Computed values

- monoclinic CrCoTe2 [P2_1/c, no. 14]: r2SCAN+rVV10 Co 3d projected DOS at the Fermi level (states/eV per Co atom) 0.23, Cr 3d projected DOS at the Fermi level (states/eV per Cr atom) 0.14, Te 5s projected DOS at the Fermi level (states/eV per Te atom) 0.002, Te 5p projected DOS at the Fermi level (states/eV per Te atom) 0.082